Computed values

otherwise H-passivated Ge(001)-2×1 surface, reaction C3H7* → H* + C3H6(g) (β-hydride elimination; the group's β H atom goes to the Ge atom that bore the alkyl) at the two atoms of one dimer (Ge-C3H7 and Ge-H), 2.56 nm² surface cell / r²SCAN+rVV10 / TS distance between the H and Ge atoms that become bonded: 1.68 angstrom / TS bond length of the C–H bond that is cleaved: 1.96 angstrom / TS bond length of the shorter of the two Ge–C bonds that are cleaved: 2.18 angstrom / TS bond length of the longer of the two Ge–C bonds that are cleaved: 2.49 angstrom / lower bound on ν‡ (imaginary mode, absolute value): 486 1/cm